Simulation summary

a KLi2O3H3(10-1) slab (P2_1/m) was studied in r²SCAN+rVV10, where its surface energy equals 0.40 J m-2.
Ga2Co5Mn (P4/mmm) was studied in r²SCAN, where its E_form equals -0.19 eV/atom.
Within r²SCAN, the (11-23) surface of Th2TiAl3 (R-3m) is found to have a surface energy of 1.43 J m-2.
Sr2TeF2 (I4/mmm) was studied in a fit to the RPA's screening (on r²SCAN's bands), where its inverse screening length equals 1.25 Å⁻¹.
Within r²SCAN, Fe5Ga3Ge2 (P4/mmm) (no spin) is found to have an E_form of 0.23 eV/atom.
Within r²SCAN+rVV10, β-ZnC2O4 is found to have a calculated density of 3.62 g cm⁻³, a decomposition energy ΔE_d (compound minus competing phases) of 85 meV/atom and a cohesive energy per atom of 5.44 eV/atom.
V3O5 (P-1) was studied in r²SCAN+U, where its E_form equals -2.52 eV/atom. In experiments on V3O5 (P2/c), the formation enthalpy is -1942.7 kJ/mol (298 K).
Within G0W0 from r²SCAN (with r²SCAN's spin-orbit coupling added), AlAsSe3 (Cmc2_1) is found to have a smallest direct bandgap in single-shot GW (G₀W₀) with spin–orbit effects of 2.00 eV and a calculated G₀W₀+SOC gap difference E_g(direct) − E_g(fundamental) of 0.48 eV.